DFT results

[r2SCAN] Ge dangling bond (backed by two O and one Ge) with added F near the interface of GeO2 on Ge(001) (model 2), 1.2 Å deep in a-GeO2, measured from interface 1 (remark: one site in one model; the site was built around H, so may be tight; a lower structure may be missing; not checked against measurements): passivation reaction energy ΔE_r (products minus reactants, F2 molecules as the atom reservoir, E_F at mid-gap of Ge) = -4.09 eV, energy change on passivation by HF, giving off 1/2 H2, with the Fermi level at the centre of the germanium band gap (negative if energy is released) = -1.27 eV
[transition-state theory on r2SCAN+rVV10] clean TiN(100) surface, reaction PhPO3H2 → C6H6O3P* + H* (by O-H scission, with the H going to the surface's N; PhPO3H2 = phenylphosphonic acid), supercell area 1.16 nm², p_gas = 10 Pa (remark: this method missed its lab check on sticking probabilities; an upper limit; no saddle was found): log10 of the reactive uptake coefficient at 250 °C = 0.0